Calculated properties

Calculations on Co2Ag5F12 [C2/m] with r²SCAN+U yield a net magnetic moment of 0.00 μB per atom.

With r2SCAN, we obtain for RbSi2O4(OH) [Pna21] an electron density of states mass of 0.49 m_e, an effective density of conduction states at 300 K of 8.7e+18 per cm³, a distance to the next conduction band of 0.88 eV, a hole mass of 13 m_e, a hole density of states mass of 13 m_e and an effective density of valence states at 300 K of 1.1e+21 per cm³.